First-principles data

formula; space group; system; functional; remark; ⟨σ∥⟩ (tension positive) [GPa]
PdAg5Sn2; Pmm2; +3% biaxial strain in the (100) plane, other dimensions held; PBE; -; 4.598
Ag5Cl3I2; Immm; +3% biaxial strain in the (001) plane, other dimensions held; PBEsol; -; 2.873
Ga2InSc3N6; P3m1; -2.4% biaxial strain in the (0001) plane; r2SCAN; -; -13.34
α-SnO; P4/nmm; +3% biaxial strain in the (001) plane; rev-vdW-DF2; -; 4.384
chalcopyrite ZnSiAs2; -; -2% biaxial strain in the (100) plane; PBEsol; doubtful; -2.705
rutile SnO2; P4_2/mnm; -1.2% biaxial strain in the (110) plane; PBE; -; -5.511
PbGe5; P2_1; +2% biaxial strain in the (001) plane; PBEsol; -; 1.968
Al2GaLuO6; R3; +2.4% biaxial strain in the (10-10) plane; PBE; -; 6.699
PdPtSe4; P2_1/c; +1% biaxial strain in the (001) plane; rev-vdW-DF2; -; 1.101
Sn4Cu; Ccce; +3% biaxial strain in the (010) plane; r2SCAN; -; 1.857
Ir2Se3; Pbcn; +3% biaxial strain in the (001) plane, other dimensions held; PBEsol; -; 9.589
Al2GaIn3Sb6; P-4m2; -2% biaxial strain in the (001) plane; PBEsol; -; -1.470
InSc5N6; Cmmm; +2% biaxial strain in the (100) plane; r2SCAN; -; 7.489
SnPbP2; R3m; +4.5% biaxial strain in the (0001) plane; PBE+D3(BJ); -; 3.118
In2AsSb; P-4m2; +2% biaxial strain in the (001) plane; PBEsol; -; 1.144
GaIn3Sb4; P3m1; +4.5% biaxial strain in the (0001) plane, other dimensions held; PBEsol; -; 3.830
LaSb2; Cmce; -1.2% biaxial strain in the (001) plane; PBEsol; -; -1.288
TaSbO5; P2/m; +1.6% biaxial strain in the (001) plane; AM05; -; 4.355
Ta2LuYO8; P2; +2.4% biaxial strain in the (010) plane; r2SCAN; -; 7.770
Li2K4AsP; Amm2; -3% biaxial strain in the (001) plane; PBE; -; -1.195
Hf3ZrO8; Amm2; +1.6% biaxial strain in the (001) plane; PBE; -; 8.483
CuAgCo; P3m1; -4.5% biaxial strain in the (0001) plane, other dimensions held; PBEsol; doubtful; -25.52
AlMg14Sb; P-6m2; -3.6% biaxial strain in the (10-10) plane, other dimensions held; PBE; -; -4.062
Ga3In2Sb5; I-4m2; +1.6% biaxial strain in the (001) plane; vdW-DF-cx; -; 0.980